Compound  System  Functional  Remark  Result
reaction of adsorbed MoF₅ with adsorbed Si to form adsorbed MoF₄ and adsorbed SiF on the Si-terminated (110) facet of Mo₃Si  -  harmonic transition-state theory on RPBE//rev-vdW-DF2  a bond is so stretched that an adsorbate may be little more than its pieces; the path may rise further; only an estimate, as no saddle converged  log10 of the backward rate constant in s⁻¹ (300 °C, per site at unit coverages) -3.8
amorphous Ga-Zn oxide (Ga:Zn = 1:5)  O atom (neighbours Ga at 1.84 Å (which has 4 O), Zn at 1.84 Å (3 O), Zn at 1.90 Å (4 O); 3.41 Å from the defect) at an O vacancy holding one H (charge +1; as H on metal; the missing O was bonded to 4 Zn; nearest metals Zn at 1.7 Å, Zn at 2.1 Å, Zn at 2.8 Å, Zn at 3.2 Å and Zn at 3.6 Å)  HSE06 on r2SCAN geometries  such values missed their lab check; a learned potential made the glass; includes a lasting rearrangement of the glass  quadrupole coupling C_Q of ¹⁷O 6.31 MHz; field-gradient asymmetry η 0.14
acid hydrolysis of the Hf–N bond by aqueous H₃O⁺ in the Hf(OH)₃-NH₂ cluster model of an oxidized hafnium nitride surface  explicit solvation by 3 extra waters, 1 molar etchant, hydrolytic mechanism  ωB97M-V/SMD//B3LYP-D4  this method missed its lab check; includes the metal's uptake of water; the metal may hold too few waters  electronic energy of the reactant complex relative to the separated reactants -213.1 kJ/mol; electronic energy of the transition state relative to the separated reactants (Hf-N breaks) -153.5 kJ/mol; electronic energy of the product complex relative to the separated reactants -199.1 kJ/mol
Ru (single atom) / free-standing pristine 1L GaS  as adsorbed  r2SCAN+rVV10  -  Bader charge of Ru 0.32 e; Hirshfeld moment of Ru 1.70 μB; net spin moment 2 μB; shortest Ru-S distance 2.42 Å
otherwise H-covered 4H-SiC(0001) with bilayer steps  reaction H(g) + Cl* → HCl(g) (abstraction by a radical) at a surface C atom at a step's edge, a neighbouring C bears H, 2.62 nm² cell  r2SCAN+rVV10  not checked against measurements  adsorption energy before reaction (negative if bound) -0.09 eV; reaction energy (from the separated reactants to the separated products) -1.45 eV; reaction energy (from the separated reactants to the adsorbed products, before desorption) -1.61 eV; desorption energy of the gaseous product 0.16 eV
breakup of a free Al(O₂CH) molecule into atomic aluminum and O₂CH⁻ on electron capture  -  PBE0-D3(BJ)//ωB97X-D3(BJ)  not checked against measurements  thermochemical threshold energy at 0 K 1.82 eV
gaseous HfCpBr3⁺  doublet, cation of: tribromo(cyclopentadienyl)hafnium  ωB97X-D3(BJ)  -  shortest Hf-C distance (center to ligand) 2.541 Å; longest Hf-C distance (center to ligand) 2.608 Å; shortest Hf-Br distance (center to ligand) 2.439 Å; longest Hf-Br distance (center to ligand) 2.461 Å; smallest Br-Hf-Br angle 108 degrees; largest Br-Hf-Br angle 110 degrees
anatase TiO₂ supercell of 8 formula units with 1 Ga substituting for Ti and 1 Cl for O  most stable of the configurations tested, unstressed  HSE06 on r2SCAN+rVV10 geometries  the same calculation in r2SCAN+rVV10 missed its lab check; these methods wrongly put other TiO2 phases below rutile  energy relative to the rutile phase -41.6 meV per formula unit